According to EAM (force field), Co2Ag3Cu3 [Amm2] (+3% shear strain between [010] and [001]) has a strain energy of 2.445 meV atom⁻¹ and a shear stress σs of 1.862 GPa. At the PET-MAD-S 1.6 (machine-learned potential) level, GaNb₄C₃ [P6₃/mmc] ((0001) in-plane biaxial strain of +1.6%) shows a strain energy of 6.584 meV atom⁻¹ and an average in-plane stress (tensile positive) of 5.050 GPa. At the PBEsol level, GaInPAs [Cm] (+2% [001] uniaxial strain) shows a strain energy of 2.695 meV atom⁻¹ and a σ_uniaxial (tensile > 0) of 1.846 GPa. At the PBEsol level, lanthanum lutetium oxide [P3m1] (+1.6% biaxial strain in (112̄0), no Poisson relaxation) shows a strain energy of 5.527 meV atom⁻¹ and an average in-plane stress (tensile positive) of 4.092 GPa. At the PET-OMAD-S (machine-learned potential) level, Cu₃SbSe₄ [I4̄2m] ((110) in-plane biaxial strain of -2.25%) shows a strain energy of 6.342 meV atom⁻¹ and an average in-plane stress (tensile positive) of -2.008 GPa. According to Hartree-Fock+SOC, TaP [I41md] (+2% uniaxial strain along [001]) has a strain energy of 7.640 meV atom⁻¹ and a σ_uniaxial (tensile > 0) of 8.320 GPa. At the PBEsol level, RhYH₆ [R3̄m] (-1% [0001] uniaxial strain) shows a strain energy of 0.269 meV atom⁻¹ and a σ_uniaxial (tensile > 0) of -1.101 GPa. According to r2SCAN+D3(BJ), TiHfS₃Se [Pm] (+1.5% biaxial strain in (100), no Poisson relaxation) has a strain energy of 4.726 meV atom⁻¹ and an average in-plane stress (tensile positive) of 2.501 GPa. At the PET-MAD-S 1.6 (machine-learned potential) level, N-Nb2O5 [C2/m] (-2.4% biaxial strain in the (001) plane) shows a strain energy of 18.03 meV atom⁻¹ and an average in-plane stress (tensile positive) of -8.592 GPa. According to PBEsol, stannite Ag2ZnSiSe4 [I-42m] (-1.5% biaxial strain in the (001) plane, other dimensions held) has a strain energy of 4.657 meV atom⁻¹ and an average in-plane stress (tensile positive) of -2.008 GPa. At the PET-OMat-S (machine-learned potential) level, Ni₂PtGe₄ [R3̄m] ((0001) in-plane biaxial strain of +1.2%) shows a strain energy of 3.434 meV atom⁻¹ and an average in-plane stress (tensile positive) of 2.804 GPa. At the r2SCAN level, sodium lanthanum titanate [P4/mmm] (-0.8% [110] uniaxial strain) shows a strain energy of 0.690 meV atom⁻¹ and a σ_uniaxial (tensile > 0) of -2.149 GPa. According to CHGNet 0.3.0 (machine-learned potential), RuSb [Pnma] ((010) in-plane biaxial strain of +0.8%) (remark: doubtful: it relaxed to a cell whose proportions differ from the given one's by over 8%) has a strain energy of 0.493 meV atom⁻¹ and an average in-plane stress (tensile positive) of 0.438 GPa. According to EAM (force field), Pd₇Pt [Cmmm] (-1.5% [001] uniaxial strain) has a strain energy of 0.998 meV atom⁻¹ and a σ_uniaxial (tensile > 0) of -1.439 GPa. According to PBEsol, Ca6MoWO12 [R-3] (+3% uniaxial strain along [11-20], other dimensions held) has a strain energy of 6.869 meV atom⁻¹ and a σ_uniaxial (tensile > 0) of 5.609 GPa. According to PET-OMat-S (machine-learned potential), delafossite CuLaO₂ ((101̄0) in-plane biaxial strain of -1.6%) has a strain energy of 5.784 meV atom⁻¹ and an average in-plane stress (tensile positive) of -3.178 GPa.